| crystal | space group | case | method | remark | result |
|---|---|---|---|---|---|
| MgHgI2 | - | (11-20) film, about 8 Å thick (on the ordered crystal's own axes), with Br for the outermost I | HISS | - | calculated Eg (direct) 2.522 eV |
| TiCoGa2 | Cmcm | (001)-oriented surface, 9.2 Å film | r²SCAN | - | electronic DOS in a window of about ±0.2 eV centered on the Fermi energy 0.403 states/eV per atom |
| RuCoCu2 | P4/mmm | (110) surface, 7.1 Å film | HSE06 | doubtful | electron work function 4.3 eV |
| Sr3Al11 | C2/m | Ge(Al) (12-fold site), 1 in 22 | r²SCAN | doubtful: the cells may differ in a second way, such as a distortion that only some of them made, so their differences needn't come from the stated change | electronic DOS in a window of about ±0.4 eV centered on the Fermi energy 0.285 states/eV per atom |
| MgInBr3 | Pnma | (010)-oriented surface, 7.8 Å film | PBEsol | - | ionization energy 6.0 eV |
| ZrTiGeSi3 | C2221 | neutral Zr-on-Si antisite (14-fold site), 36-atom cell | PBEsol | - | electronic DOS in a window of about ±0.4 eV centered on the Fermi energy 0.416 states/eV per atom |
| H8N2ClF | F-43m | - | HSE06 | - | calculated band gap 7.1 eV |
| TaNbAgS4 | - | neutral Va(Nb) in a sheet, 28-atom cell | optB88-vdW | - | electronic DOS in a window of about ±0.4 eV centered on the Fermi energy 0.472 states/eV per atom |
| double perovskite Sr2CoTeO6 | - | Cr(Co), 1 in 4 | r²SCAN | - | calculated energy of the lowest unoccupied state relative to the highest occupied state 0.000 eV |
| K5RbBr6 | Cm | - | r2SCAN+D4 | - | CBM effective mass 0.39 m0 |
| LaPtBN | P4/nmm | (100)-oriented surface, 3.8 Å film | r2SCAN+SOC | - | electron work function 2.8 eV |
| LaAu2In2 | I4/mmm | (100) surface, 4.4 Å film | r²SCAN | - | calculated band gap 0.0 eV |
| YSc4 | I4/m | - | PBEsol | - | C33 69.33 GPa; C44 36.66 GPa; Poisson's ratio (Voigt–Reuss–Hill average) 0.293; polycrystalline longitudinal elastic wave velocity vl 4.831 km/s; transverse acoustic velocity vT in polycrystalline form 2.612 km/s; Debye temperature derived from elastic moduli 297.1 K |
| Pt3Cu4Al | R3m | - | PET-OMAD-S (machine-learned potential) | - | GH 64.61 GPa; Young's modulus (Voigt–Reuss–Hill average) 173.3 GPa; C11 298.8 GPa; C12 137.7 GPa; C13 118.8 GPa; C33 290.8 GPa |
| Cs2GeBrCl4I | I4mm | - | LDA | doubtful: it includes the strain energy of another functional's geometry | formation energy -1.5 eV per atom |
| Zn5HgS6 | P1 | - | rVV10 | - | mean interatomic distance between zinc and its 2 nearest neighbouring atoms 2.379 angstrom |
| Sr2Cu | C2/m | (010)-oriented surface, 4.3 Å film | PBEsol | - | γ_surf 0.6 J/m2 |
| LiAg3Ru2O6 | C2/m | - | r²SCAN | - | electronic DOS in a window of about ±0.4 eV centered on the Fermi energy 0.222 states/eV per atom; electron spin polarization in an energy window around EF -98.80 %; maximum local spin moment 1.318 μ_B |
| KTlInF7 | Amm2 | - | r²SCAN | doubtful | directionally averaged hole effective mass (harmonic mean) 4.123 m0 |
| BaCa2Mg2In2 | R-3m | Sn(In), 1 in 8 | r²SCAN | - | cell length a 5.127 angstrom; cell parameter along the c axis 30.32 angstrom; avg. dopant–NN distance (3 neighbors) 2.994 angstrom; relative change in volume per atom -0.836 % |
| Y4Rh3Pd | P4/mmm | - | HSE06 | - | electronic DOS in a window of about ±0.4 eV centered on the Fermi energy 0.437 states/eV per atom |
| Ag2In4AsPTe4 | C222 | - | LDA | doubtful: it includes the strain energy of another functional's geometry | formation energy -0.2 eV per atom |
| Sr2OTe | Cmcm | Sb substituting for Te, 1 in 8 | HISS | - | calculated energy of the lowest unoccupied state relative to the highest occupied state 1.173 eV; net spin magnetization integrated over the cell 1 μ_B; maximum local spin moment 0.570 μ_B |
| SrPdP | P6_3/mmc | (11-20)-oriented surface, 6.1 Å film | PET-MAD-S 1.6 (machine-learned potential) | - | γ_surf 1.1 J/m2 |